Task: estimate the HSEsol result for the Hg2SeTe (11-20) surface (P3m1, #156) (d_slab = 6.6 Å).
Answer: electron affinity 4.02 eV

Task: estimate the RPBE result for hcp zinc (P6_3/mmc, #194).
Answer: density of states within about 0.4 eV of the Fermi level 0.206 states/eV per atom

Q: What does DFT (PBEsol) give for γ′-Co3Ta?
A: The mean Fermi velocity is 2.639 10⁵ m/s.

Q: What does PET-OMat-S (machine-learned potential) give for rock-salt SrTe (Fm-3m)?
A: The volume is 38.0 Å³ per atom.

Q: What does DFT (PBEsol) give for neutral V(O) (site 1 of 4) in Al4Cu3LiO8 (C2, #5) (32-site supercell, all Δμ = 0 relative to the elemental phases)?
A: The defect formation energy is 4.17 eV.

Task: estimate the DFT (PBEsol) result for the Fe2KAs2 (101) surface (I4/mmm, #139) (d_slab = 3.6 Å).
Answer: density of states within about 0.2 eV of the Fermi level 0.698 states/eV per atom, spin polarisation near the Fermi level -72.00 % and largest spin moment on one atom 2.117 μB

Task: estimate the DFT (r2SCAN) result for Hg(Y) in AlYN2 (R-3m, #166) (substituted fraction x = 1/7) (remark: doubtful).
Answer: calculated widest gap near the Fermi level 1.270 eV

Task: estimate the DFT (PBE) result for the (11-20) surface of PbCdTe2 (R-3m) (6.6 Å film).
Answer: ionization potential 4.49 eV

Q: What does DFT (PBEsol) give for AlAg (Pm, #6)?
A: The density of states within about 0.4 eV of the Fermi level is 0.313 states/eV per atom.

Q: What does DFT (PBE) give for PbCdSe2 (P4/mmm, #123)?
A: The volume is 27.0 Å³ per atom.

Q: What does DFT (r2SCAN) give for a neutral Li vacancy in LiMg2Pt (Fm-3m) (32-atom cell)?
A: The density of states within about 0.4 eV of the Fermi level is 0.329 states/eV per atom.

Task: estimate the DFT (PBEsol) result for AgZn2 (P63/mmc) (remark: doubtful).
Answer: density of states within about 0.4 eV of the Fermi level 0.195 states/eV per atom

Task: estimate the r2SCAN+SOC result for neutral Al(Y) in AlY2Si2 (C2/m, #12) (35-site supercell, all Δμ = 0 relative to the elemental phases) (remark: doubtful: it includes the strain energy of another functional's geometry).
Answer: defect formation energy 3.19 eV

Q: What does DFT-LDA give for neutral V(C) (site 2 of 4) in SnSi5C4Ge2 (P1, #1) (24-atom supercell)?
A: The density of states within about 0.4 eV of the Fermi level is 0.172 states/eV per atom.

Task: estimate the PBE+D3(BJ) result for a (001) film of LiAg2 (about 14 Å thick ({0001} on the underlying hexagonal axes), with Au for the outermost Ag).
Answer: density of states within about 0.2 eV of the Fermi level 0.284 states/eV per atom

Task: estimate the optB88-vdW result for neutral S(i) in WNbS2Se2 (P-6m2, #187) (24-site supercell, all Δμ = 0 relative to the elemental phases) (remark: doubtful: it includes the strain energy of another functional's geometry).
Answer: defect formation energy 1.87 eV

Task: estimate the DFT (PBEsol) result for B(C) in H-phase AlTi2C (substituted fraction x = 1/8).
Answer: lattice constant a 3.048 Å, lattice constant c 13.67 Å, mean distance from the doped site to its 6 nearest neighbours 2.142 Å and change in volume per atom 0.916 %

Q: What does DFT (PBE) give for In3Al2ScY2N8 (Cmm2, #35)?
A: The energy of formation is -0.65 eV per atom.

Q: What does rSCAN give for neutral Si(W) in Mo2WSi6 (C222, #21) (36-site supercell, all Δμ = 0 relative to the elemental phases) (remark: doubtful: it includes the strain energy of another functional's geometry)?
A: The defect formation energy is 5.07 eV.

Task: estimate the DFT (PBE) result for the (001) surface of CdSnO3 (C2/m) (14.1 Å film).
Answer: electron affinity 5.97 eV

Q: What does DFT (r2SCAN) give for Ca substituting for Sc in LuScSi2O7 (C2) (1 in 4)?
A: The net spin moment of the cell is 1 μB and the largest spin moment on one atom is 0.130 μB.

Task: estimate the DFT (PBEsol) result for a (110) film of tungsten dioxide (WO2) (around 10 Å in thickness).
Answer: work function 4.89 eV

Q: What does PBE+D3(BJ) give for a (10-11) film of Mg (about 11 Å thick, with Cd for the outermost Mg)?
A: The density of states within about 0.2 eV of the Fermi level is 0.437 states/eV per atom.

Q: What does PET-OMat-S (machine-learned potential) give for Hg(Al) (next to 2 P and 2 Sb) in Al3PSb2 (Cm, #8) (substituted fraction x = 1/15)?
A: The substitution energy is 1.10 eV.